Simulation summary

At the DD-PBE0 on HSE06 geometries level, Au on the Zr site in m-zirconium oxide (charge 0, spin 1/2, about C1 symmetry, nucleus: Zr with 7 O at 2.06 to 2.25 Å, 4.77 Å from the atom with the most spin) (remark: this charge is never the stable one) shows a C_Q(⁹¹Zr) of -32.1 MHz and a spin density integrated over the atom's Voronoi cell of 0.001 electrons.